First-principles data

When C on N's site next to Sc on Al's site in wurtzite AlN (P63mc) (charge 0, spin 1/2, about C3v symmetry, nucleus: Al with 4 N at 1.88 to 1.89 Å, 4.24 Å from the atom with the most spin, mean of 6 alike) is calculated with HSE, the ²⁷Al quadrupolar coupling constant is 1.40 MHz, the EFG asymmetry (Vxx − Vyy)/Vzz is 0.34, the local spin population from Voronoi analysis is 0.002 electrons, the local p-channel spin population (PAW-sphere projection) is 0.001 electrons and the atomic d spin population ρd (PAW sphere) is 0.001 electrons.
We ran DD-PBE0 on HSE06 geometries on the Mn_Al defect in corundum (aluminium oxide) (charge -1, spin 5/2, about C3 symmetry, nucleus: Al with 6 O at 1.81 to 1.98 Å, 3.63 Å from the atom with the most spin, mean of 3 alike) and found that its ²⁷Al quadrupolar coupling constant is -4.20 MHz and its local spin population from Voronoi analysis is 0.002 electrons.